First-principles data

According to r²SCAN+rVV10 and r²SCAN, CdMgSe2 in P3m1, #156 (remark: signs depend on the cell's orientation) has a piezoelectric stress coefficient (e15) of 0.15 C/m², a piezoelectric stress coefficient (e22) of -0.02 C/m², a piezoelectric stress coefficient (e31) of 0.19 C/m² and a piezoelectric stress coefficient (e33) of -0.38 C/m².